Computed values

We ran DFT-LDA on B4P2AsSb [Pmm2] and found that its computed band gap is 0.64 eV.